tetragonal YSc₂InN₄ (space group P4/mmm) / r2SCAN (remark: doubtful: it includes the strain energy of another functional's geometry) / enthalpy of formation: -1.51 eV per atom